According to MS-B86bl, Ti₃MoCuNi (space group I4/mmm) (remark: doubtful: it includes the strain energy of another functional's geometry) has a ΔE_mix vs. P4/mmm Ti₃MoCu₂ and P4/mmm Ti₃MoNi₂ of 4.462 meV atom⁻¹.